Computed values

Formula & System & Method & Remark & Effective coordination number in cation layer 1 (counted from the face with the higher vacuum level) & Effective coordination number in cation layer 2 (counted from the face with the higher vacuum level) & Effective coordination number in cation layer 3 (counted from the face with the higher vacuum level) & Effective coordination number in cation layer 4 (counted from the face with the higher vacuum level) & Effective coordination number in cation layer 5 (counted from the face with the higher vacuum level) \\
\hline
polar o-phase (Pca21) ZrO$_2$ (110) film with 5 layers of metal ions and vacuum on both sides & polar axis c, bare & r²SCAN+rVV10 & not checked against measurements & 4.4 & 6.6 & 6.8 & 6.6 & 5.2 \\